HSE06 gives V_{Hg} in HgPbP14 in Pnma a transition level (0/-2) above E_v of 0.97 eV and a transition level (0/-2) below E_c of 1.07 eV.
r²SCAN with HSE06 band edges gives interstitial Se in chalcopyrite AgAlSe2 in I-42d (remark: further charges may be stable) a donor level (+1/0) above E_v of 0.47 eV, a donor level (+1/0) below E_c of 1.84 eV, a transition level (0/-2) above E_v of 2.06 eV and a transition level (0/-2) below E_c of 0.25 eV.
HSE06 predicts that the N_{O}–Lu_{Hf} pair in monoclinic hafnium oxide in P21/c (remark: the host may rearrange around Lu_Hf–N_O(+5); Lu_Hf–N_O(+5) may not be converged; the host may rearrange around Lu_Hf–N_O(+4)) has a transition level (+5/+4) above E_v of 0.38 eV and a transition level (+5/+4) below E_c of 5.30 eV.
HSE06 gives Sc_{Zr} in 1T-zirconium disulfide an acceptor level (0/-1) above E_v of 0.02 eV and an acceptor level (0/-1) below E_c of 1.65 eV.